Computed values

Formula; Symmetry; Case; Theory; Remark; Result
2L BN (parallel, Ab/Bc); -; stacking read from the bottom up, capitals denote anions, electrostatically doped in a symmetric double-gate geometry, carrier temperature 300 K, ions clamped; rev-vdW-DF2 with spin-orbit coupling; not checked against measurements; "share of the carriers on layer 1 from the bottom with 3×10¹³ holes per cm² 0.66; share of the carriers on layer 2 from the bottom with 3×10¹³ holes per cm² 0.34; share of the carriers on layer 1 from the bottom with 1×10¹³ holes per cm² 0.80; share of the carriers on layer 2 from the bottom with 1×10¹³ holes per cm² 0.20; share of the carriers on layer 1 from the bottom with 0.3×10¹³ holes per cm² 0.87; share of the carriers on layer 2 from the bottom with 0.3×10¹³ holes per cm² 0.13"
Au adatom on free-standing O-doped 1H-WS₂ monolayer (one upper-face S replaced by O); -; -; rev-vdW-DF2 on r²SCAN+rVV10 geometries; the same calculation in r2SCAN+rVV10 missed its lab check; "binding energy (at its deepest site, against the free atom, positive if bound) 0.81 eV; energy relative to the free atom (at the transition state for passing through) 6.08 eV; energy relative to an adatom on the pristine sheet (at its deepest site) 0.01 eV; energy relative to an adatom on the pristine sheet (at the transition state for passing through) 6.90 eV"
gas-phase reaction B(iPr)Cl2 → BCl2 + iPr; -; -; a collision-limit estimate on ωB97M-V//PBE0-D3(BJ); not checked against measurements; "log10 of an upper bound on the high-pressure rate constant in s⁻¹ (200 °C) -26.9; log10 of an upper bound on the high-pressure rate constant in s⁻¹ (300 °C) -18.8; log10 of an upper bound on the high-pressure rate constant in s⁻¹ (400 °C) -13.1"
gaseous AlClI⁻; -; singlet, anion of: chloroiodoaluminium; ωB97X-D3(BJ); -; "Hirshfeld charge on the Al atom -0.12 e; Hirshfeld charge on the Cl atom -0.41 e; Hirshfeld charge on the I atom -0.47 e"
gaseous AlH(SH); -; name: hydrido(sulfanyl)aluminium; ωB97M-V without VV10//ωB97X-D3(BJ); -; dipole moment 1.50 D
amorphous HfO₂ with 6.7 OH groups/nm²; -; "surface O atom (bonded to 3 Hf; 3.9 Å below the adsorbate-free surface's top heavy atom) beside intact adsorbed HfCp(NMe2)3, surface coverage 0.84 nm⁻²"; r²SCAN on r²SCAN+rVV10 geometries; "one small patch, and a learned potential made the glass; at best metastable, as a reacted form is lower; a bond of the surface opens"; "Bader charge of O (ground state) -1.27 e; Bader charge of O (with the core hole, counting its charge) -0.78 e"
a regular Hf-O bond near the interface of HfO2 on Si(001); -; 1.7 Å into the amorphous HfO2 from interface 1, the upper (001) face of Si against HfO2, total charge 0, reaction: among the atoms of Hf-O + H2, a step that breaks Si-O and H-H and forms Si-H, O-Hf and O-H; HSE06; "one path at one site in one model; an end point may not be fully relaxed; not checked against measurements"; energy of the final state relative to the neutral site alone and H2 in the gas 1.60 eV
monoclinic ZrO₂; -; Rh at the Zr position (RhZr), net spin moment: 1 μB for charge -2, 0 μB for charge -3; DD-r²SCAN; "one charge is never the lowest (negative U); the host also self-traps holes; such values missed their lab check"; "vertical emission energy if radiative (hole capture at charge -3) 3.57 eV; vertical photoionization energy (hole release from charge -2) 5.42 eV"
gaseous SbEt2; -; name: diethylantimony; ωB97M-V//ωB97X-D3(BJ); -; "change in the cation's energy on relaxing from the neutral's geometry -0.19 eV; change in the anion's energy on relaxing from the neutral's geometry -0.05 eV"
ligand dissociation Ti(N(CH₃)₂)* → Ti* + N(CH₃)₂* on the mixed N/Ti-terminated (100) face of TiN; -; -; rev-vdW-DF2; an earlier saddle may be higher; "Ti-C distance in the transition state (breaking bond) 3.04 Å; magnitude of the transition state's imaginary frequency (rigid slab) 68 cm-1; net Bader charge on the adsorbate in the transition state 0.00 e; zero-point correction to the forward barrier -0.06 eV"
free-standing (001) slab of polar orthorhombic (Pca21) Hf₀.₅Zr₀.₅O₂ with 6 cation layers; -; c-axis polarization, plane-by-plane Hf/Zr alternation, 1 extra F⁻ on the + surface and as many F in place of O on the − surface per 26 Å² cell; r²SCAN+rVV10; "not checked against measurements; the k-mesh can miss a band edge"; "electron affinity (from the bulk band edge, polarization's positive face) 2.19 eV; electron affinity (from the bulk band edge, polarization's negative face) 3.11 eV"
amorphous In-Ga mixed oxide with a molar In-to-Ga ratio of 1:5; -; "Ga atom (bonded to 5 O; 3.13 Å from the defect) at interstitial H (charge -1; as H on metal; nearest metals Ga at 1.5 Å, Ga at 2.8 Å, Ga at 3.1 Å, Ga at 3.3 Å and In at 3.4 Å)"; r2SCAN; "not checked against measurements; a learned potential made the glass; usually not the lowest form at this charge; without the cell's charged background, about 0.2 eV higher per unit of positive charge; with the core hole its sign may differ"; "initial-state Ga 1s binding-energy shift (relative to its element's mean in the defect-free film) -0.33 eV; initial-state Ga 1s binding-energy shift (relative to the same atom without the defect) 0.03 eV"
Cu; No. 225; Zn_Cu + C_i defect complex, separated by 3.14 Å, 3 host atoms adjacent to both, 6 Cu around C, 108-site supercell; RPBE on rescaled r²SCAN geometries; not checked against measurements; binding energy (positive if they attract) 0.012 eV
hydrogen-passivated (2×1) reconstruction of the germanium (001) surface, outside the reaction site; -; "reaction Cl* + H* → HCl(g) (recombinative desorption; both atoms leave one Ge atom) with both atoms from the first of two neighbouring top atoms that aren't dimerised (GeH-Cl and GeH-H), lateral cell area of 2.56 nm²"; rev-vdW-DF2//r²SCAN+rVV10; r2SCAN+rVV10 missed its lab check on barriers; "activation barrier 1.66 eV; reverse barrier (from the adsorbed products) 0.66 eV"
Ru(tmm)(CO)3 adsorbed on Ru(0001) precovered with 10.1 H per nm²; -; 1.59 nm² cell, tmm: trimethylenemethane; rev-vdW-DF2; "an adsorbed state may be short-lived; the search may have missed a lower arrangement of the layer"; "net Bader charge on the adsorbate -0.60 e; work function change on adsorption -0.25 eV; highest harmonic wavenumber of the adsorbate 3117 cm-1"
first intermediate in the aqueous cleavage of the Si-Si bond of Si(SiH3)(OH)2-SiH3 (a cluster model of silicon) by water (helped by ethylenediamine); -; "3 further explicit waters, etchant at 1 mol/L, associative path; at this point: adduct"; ωB97M-V/SMD//B3LYP-D4; -; "Si-Si Wiberg bond order (bond to the leaving group) 0.72; intrinsic atomic orbital charge on the central Si 1.24 e; intrinsic atomic orbital charge on the leaving Si 0.10 e"
AlN(0001), with OH on three in four of the top Al atoms and H2O on the rest; -; "surface N atom (bonded to 4 Al; 2.4 Å below the surface's top heavy atom; one of 12 alike)"; HSE06 ΔSCF on r²SCAN+rVV10 geometries; "its lab check passed, but had no case like this; the slab has an unscreened polarization field; the surface is metastable, as it has a lower form; the slab's own field lowers the top's lines by roughly 0.55 eV against the substrate's"; core-level N 1s binding-energy shift (relative to the substrate's own line) -0.16 eV
gas-phase DEA channel Sn(allyl) + e⁻ → allyl⁻ + Sn; -; -; r²SCAN-D4//ωB97X-D3(BJ); "not checked against measurements; an atom's spin-orbit lowering may be too small"; thermochemical threshold energy at 0 K 1.66 eV
HCl-mediated Zr–O bond scission in the ZrO₂ model cluster Zr(OH)₃-OZr(OH)₃ in water; -; extra explicit H2O: 3, etchant: 1 mol/L, preassociated, pathway: metal binds incoming ligand first; ωB97M-V/SMD//B3LYP-D4; "this method missed its lab check; the metal has fewer neighbors than in many solids, so may react far more easily than its film; the metal may hold too few waters; ωB97M-V's barriers on metals are below measured ones; forms with a further bridge, which can be much lower, were left out"; "Gibbs energy barrier at 25 °C (largest rise from the reactants or any minimum reached first) 50.4 kJ/mol; log10 of the Eyring rate per bond in s⁻¹ (25 °C, 1 mol/L of preassociated etchant) 4.0"
amorphous Al₂O₃ with 7.2 OH/nm²; -; reaction O-H* + MoO2Br2 → O-MoO2Br* + HBr, 1.11 nm² slab cell, gas phase at 10 Pa; transition-state theory on HSE06-D3(BJ)//r²SCAN+rVV10; "not checked against measurements; one patch of a glass that a learned potential made; other bonds change too; the slab has a lower form"; "Arrhenius activation energy of desorption of the gaseous product (250 °C) 0.48 eV; log10 of the rate constant of desorption of the gaseous product in s⁻¹ (250 °C) 10.4"
(0001)-oriented wurtzite Al₀.₆₇Sc₀.₃₃N between short-circuited tantalum-terminated TaN(111) electrodes; -; monodomain ordered-alloy ferroelectric (zigzag minority-cation chains) 8 cation layers thick, B1 TaN constrained to its in-plane lattice, abrupt interfaces; PBEsol in Quantum ESPRESSO on r²SCAN+rVV10 geometries; "not checked against measurements; the electrode is strained by up to 5.4%; a band edge is near the Fermi level in r2SCAN+rVV10, so carriers may spill into the film"; out-of-plane electric field in the film (negative if it opposes the polarization) -3.8 MV/cm
wurtzite GaN with Ca on 16.7% of the cation sites and Ti on 16.7% of the cation sites; -; stress-free, one quasi-random Ga32Ca8Ti8N48 cell, single domain; LDA; the same calculation in r2SCAN+rVV10 missed its lab check; "piezoelectric constant d33 9.0 pm/V; piezoelectric constant d31 -3.9 pm/V; piezoelectric constant d15 -4.4 pm/V; piezoelectric constant d33,f of a clamped film (along c) 5.29 pm/V"
amorphous In-Ga-Zn-O (In:Ga:Zn = 2:1:1); -; "In atom (bonded to 6 O; 2.79 Å from the defect) at interstitial H (charge +1; as a hydroxyl; nearest metals In at 2.6 Å, In at 2.8 Å, Ga at 2.8 Å, In at 2.9 Å and Ga at 3.1 Å)"; LAK on r²SCAN geometries; "such values missed their lab check, which had only other elements; a learned potential made the glass"; quadrupole coupling C_Q of ¹¹⁵In 130 MHz
gas-phase reaction RhCl(PF3)2 + H2 → RhH(PF3)2 + HCl; -; -; r²SCAN-D4//PBE0-D3(BJ); not checked against measurements; reaction enthalpy at 298 K 103.6 kJ/mol
interstitial tellurium within the layer of free-standing single-layer 2H-MoTe₂; -; -; r²SCAN+rVV10+SOC; "the same atoms are lower as another defect; an unsure charge correction; such values missed their lab check"; "transition level above valence band (-1/-2) 1.64 eV; transition level below conduction band (-1/-2) -0.60 eV; transition level relative to the vacuum level (-1/-2) -3.31 eV"
clean W(110); -; reaction Et2S2 → C2H5S* + C2H5S* (Et2S2 = diethyl disulfide), 1.13 nm² slab cell, gas phase at 10 Pa; transition-state theory on optB88-vdW//r²SCAN+rVV10; "r2SCAN+rVV10 missed its lab check on sticking probabilities; a lower, reacted state exists; an upper limit; no saddle was found"; log10 of the reaction probability per collision (250 °C) 0.0
gas-phase abstraction Ir(EtCp)(cod) + CH3 → Ir(cyclo[C(CHCH3)CHCHCHCH])(cod) + CH4; -; cod: 1,5-cyclooctadiene; transition-state theory with Eckart tunneling on PW6B95-D3(BJ)//ωB97X-D3(BJ); not checked against measurements; "log10 of the rate constant in cm³ molecule⁻¹ s⁻¹ (100 °C, high-pressure limit) -16.6; log10 of the rate constant in cm³ molecule⁻¹ s⁻¹ (200 °C, high-pressure limit) -16.0; log10 of the rate constant in cm³ molecule⁻¹ s⁻¹ (300 °C, high-pressure limit) -15.6; log10 of the rate constant in cm³ molecule⁻¹ s⁻¹ (400 °C, high-pressure limit) -15.2"
methylated amorphous SiO2 (a model of SiOCH), with 2.8 Si-CH3 and 1.4 OH per nm²; -; reaction O-H* + Si2H6 → O-SiH2(SiH3)* + H2, 1.45 nm² cell; r²SCAN+rVV10; "not checked against measurements; one patch of a glass that a learned potential made; the slab may have a lower form"; "reaction energy (from the separated reactants to the adsorbed products) -1.06 eV; reaction energy (from the separated reactants to the separated products) -1.02 eV; desorption energy of the gaseous product 0.04 eV"
gas-phase reaction FeCpCl(CO)2 → FeCp(CO)2 + Cl; -; -; a collision-limit estimate on PBE0-D3(BJ); not checked against measurements; "log10 of an upper bound on the high-pressure rate constant in s⁻¹ (200 °C) -13.6; log10 of an upper bound on the high-pressure rate constant in s⁻¹ (300 °C) -8.2; log10 of an upper bound on the high-pressure rate constant in s⁻¹ (400 °C) -4.4"
amorphous InGaZnO₄ (a-InGaZnO₄); -; "Zn atom (bonded to 4 O; to 5 O without the defect; 3.45 Å from the defect) at interstitial H (charge +1; as a hydroxyl; nearest metals Ga at 2.4 Å, Ga at 2.5 Å, Zn at 2.7 Å, Ga at 3.0 Å and Ga at 3.1 Å)"; r2SCAN; "not checked against measurements; a learned potential made the glass; without the cell's charged background, about 0.2 eV higher per unit of positive charge; with the core hole its sign may differ"; "initial-state Zn 1s binding-energy shift (relative to its element's mean in the defect-free film) 0.33 eV; initial-state Zn 1s binding-energy shift (relative to the same atom without the defect) 0.28 eV"
polar orthorhombic (Pca21) ZrO2 with Ce on 6.25% of the cation sites; -; (111) film at +2% biaxial strain, one quasi-random Zr30Ce2O64 cell, uniform polarization reversal through the tetragonal structure; HSE06 on r²SCAN+rVV10 geometries; "not checked against measurements; the tetragonal structure is distorted"; switching barrier 19.1 meV per formula unit
the reaction CH3N(C)CH2* → CH2N(C)CH2* + H* on Ni-terminated δ-Ni2Si(100) (axes b < a < c); -; -; harmonic transition-state theory on optB88-vdW//rev-vdW-DF2; the same calculation in rev-vdW-DF2 missed its lab check on barriers; "log10 of the forward rate constant in s⁻¹ (200 °C) 3.1; log10 of the forward rate constant in s⁻¹ (300 °C) 4.8; log10 of the forward rate constant in s⁻¹ (400 °C) 5.9; log10 of the backward rate constant in s⁻¹ (300 °C, per site at unit coverages) 8.4"